| Compound | Space group | Functional | Result |
|---|---|---|---|
| HfIn₉La₂ | P4/mmm | r²SCAN | mean Bader basin volume (La) 23.4 Å³; mean Bader basin volume (Hf) 19.4 Å³; mean Bader basin volume (In) 26.5 Å³ |
| BaIrZr | P4/nmm | r²SCAN | mean Bader basin volume (Ba) 31.2 Å³; mean Bader basin volume (Zr) 16.0 Å³; mean Bader basin volume (Ir) 38.0 Å³ |
| AcSc₂Te₆Tl₃ | C2/m | r²SCAN+rVV10 | mean Bader basin volume (Tl) 32.2 Å³; mean Bader basin volume (Sc) 12.3 Å³; mean Bader basin volume (Ac) 26.9 Å³; mean Bader basin volume (Te) 43.2 Å³ |
| C₂PuW | Pnma | r²SCAN | mean Bader basin volume (Pu) 16.6 Å³; mean Bader basin volume (W) 12.7 Å³; mean Bader basin volume (C) 11.4 Å³ |
| Cu₃PtTi₂ | Fddd | r²SCAN | mean Bader basin volume (Ti) 9.9 Å³; mean Bader basin volume (Pt) 21.8 Å³; mean Bader basin volume (Cu) 13.6 Å³ |
| LaSnSb | Cmcm | r²SCAN+rVV10 | mean Bader basin volume (La) 23.4 Å³; mean Bader basin volume (Sn) 30.6 Å³; mean Bader basin volume (Sb) 33.2 Å³ |
| C₂CrGa₂Mn₃ | P3m1 | r²SCAN | mean Bader basin volume (Cr) 9.5 Å³; mean Bader basin volume (Mn) 9.9 Å³; mean Bader basin volume (Ga) 16.5 Å³; mean Bader basin volume (C) 9.6 Å³ |
| Ba₂In₇Zn | P-4m2 | r²SCAN | mean Bader basin volume (Ba) 29.8 Å³; mean Bader basin volume (Zn) 23.3 Å³; mean Bader basin volume (In) 29.7 Å³ |